First-principles data

[rev-vdW-DF2] cyclo-CH(O)CH₂CHCHCHCH_ads at the Rh(111) surface: smallest bond length between O of the adsorbate and Rh of the surface = 2.07 Å, smallest bond length between C of the adsorbate and Rh of the surface = 2.14 Å, oxygen–carbon bond length in the adsorbate = 1.44 Å, max. C-C bond length (adsorbate) = 1.54 Å